LAK on r²SCAN geometries predicts that SiGe (space group F-43m) doped with 3.7×10²⁰ cm⁻³ Pb occupying 1.56% of the Ge sublattice (neutral dopants arranged periodically in an ordered alloy, fixed undoped r2SCAN cell, without spin-orbit interaction) (remark: the same calculation in HSE06 missed its lab check) has a calculated dopant-induced band-gap change ΔE_g between host-derived band edges of -0.031 eV. HSE06 on r²SCAN geometries gives wurtzite CdSe (P63mc) with I on 2.78% of the Se sites (4.9×10²⁰ cm⁻³) (periodic array of neutral dopants, at the undoped r2SCAN+rVV10 lattice, no spin-orbit coupling) (remark: this method missed its lab check) a calculated dopant-induced band-gap change ΔE_g between host-derived band edges of -0.034 eV. HSE06 on r²SCAN geometries gives the P-4m2 phase of GaAlAs2 with silicon substituted for 6.25% of its aluminum atoms (6.8×10²⁰ dopants per cm³) (neutral dopants arranged periodically in an ordered alloy, fixed undoped r2SCAN cell, without spin-orbit interaction) (remark: this method missed its lab check) a calculated dopant-induced band-gap change ΔE_g between host-derived band edges of -0.031 eV. LAK on r²SCAN geometries gives β-Ga2O3 (C2/m) with 4.17% Se occupancy of the Ga sublattice (N_Se = 1.6×10²¹ cm⁻³) (periodic neutral impurity centers of C_1h symmetry, 4 O in the first coordination shell, pristine r2SCAN lattice vectors, non-SOC calculation) (remark: not checked against measurements; another form is close in energy, and other methods may prefer it; other states lie between the host-like edges) a calculated dopant-induced band-gap change ΔE_g between host-derived band edges of 0.277 eV. LAK on r²SCAN geometries gives the P-4m2 phase of Si3Ge with beryllium substituted for 6.25% of its germanium atoms (7.5×10²⁰ dopants per cm³) (neutral dopants arranged periodically in an ordered alloy, fixed undoped r2SCAN cell, without spin-orbit interaction) (remark: the same calculation in HSE06 missed its lab check) a calculated dopant-induced band-gap change ΔE_g between host-derived band edges of -0.078 eV. LAK on r²SCAN geometries gives heavily sulfur-doped AlP (F-43m, 1.5×10²¹ dopant atoms/cm³ on 6.25% of the phosphorus sites) (non-SOC calculation, ordered array of neutral impurities, host at its undoped r2SCAN lattice constants) (remark: the same calculation in HSE06 missed its lab check) a calculated dopant-induced band-gap change ΔE_g between host-derived band edges of 0.050 eV. LAK on r²SCAN geometries predicts that BAs (F-43m) with Ge on 1.56% of the B sites (5.7×10²⁰ cm⁻³) (periodic array of neutral dopants, at the undoped r2SCAN lattice, no spin-orbit coupling) (remark: the same calculation in HSE06 missed its lab check) has a calculated dopant-induced band-gap change ΔE_g between host-derived band edges of -0.050 eV. LAK on r²SCAN geometries gives ZnO:Ti (P6_3mc, N_Ti = 5.9×10²⁰ cm⁻³, substitutional on 1.39% of the Zn sublattice) (non-SOC calculation, ordered array of neutral impurities, host at its undoped r2SCAN lattice constants) (remark: the same calculation in HSE06 missed its lab check) a calculated dopant-induced band-gap change ΔE_g between host-derived band edges of -0.002 eV. LAK on r²SCAN geometries gives Ce_Mg-doped MgZnO2 (Pmc21) at 6.25% site fraction, 1.3×10²¹ Ce/cm³ (neutral dopants arranged periodically in an ordered alloy, fixed undoped r2SCAN cell, without spin-orbit interaction) (remark: the same calculation in HSE06 missed its lab check) a calculated dopant-induced band-gap change ΔE_g between host-derived band edges of 0.044 eV. LAK on r²SCAN geometries predicts that AlAs (space group F-43m) doped with 6.8×10²⁰ cm⁻³ Se occupying 3.12% of the As sublattice (non-SOC calculation, ordered array of neutral impurities, host at its undoped r2SCAN lattice constants) (remark: the same calculation in HSE06 missed its lab check) has a calculated dopant-induced band-gap change ΔE_g between host-derived band edges of 0.019 eV.